Simulation summary

With r2SCAN+rVV10, we obtain for BaTm2S4 (Pnma) (at 300 K) a κ_L,a of 3.1 W/mK, a κ_L along b of 6.0 W/mK and a lattice thermal conductivity along [001] of 3.0 W/mK.